DFT results

With r²SCAN+rVV10, we obtain for PbThF$_6$ (P321) a net spin moment of 0.00 μB/atom. With HSE06, we obtain for Tl2Mg3(CN2)4 (C2/m) a calculated energy gap of 2.18 eV. Calculations on TiVSn (P$\bar{3}$m1) with r2SCAN yield a net spin moment of 0.00 μB/atom. Calculations on La$_4$CoO$_8$ (Cmmm) with r²SCAN+U (remark: the magnetic order is undecided) yield a largest atom-resolved magnetic moment of 0.94 Bohr magnetons, a magnetic polarization J of 0.06 T and an energy by which FM order is favored over the best competing order of 0.0 meV per magnetic atom.